PBE+D3(BJ) gives ordered InSe$_{0.5}$S$_{0.5}$ (Pm) (under uniaxial strain of -3% in the [100] direction, other dimensions fixed) a mean NN distance of 2.552 Å, a shortest bond length from Se to its first coordination sphere of 2.630 Å and a longest Se–neighbour distance in the first coordination sphere of 2.637 Å.

revTPSS predicts that AgBiOTe (P4/nmm) (remark: doubtful: the gap is so narrow that the bands may be crossed or inverted) has a calculated minimum direct energy gap of 0.466 eV.

PBEsol predicts that Pb$_{2}$HfTaO$_{6}$ (P4/mmm) has an average volume per atom of 13.6 Å3/atom.

MS2 gives a sheet of PtSSe (ε$_{biax}$ = -0.8% in plane) an elastic strain energy of 1.780 meV per atom and an average in-plane stress (tensile positive) of -0.868 N/m.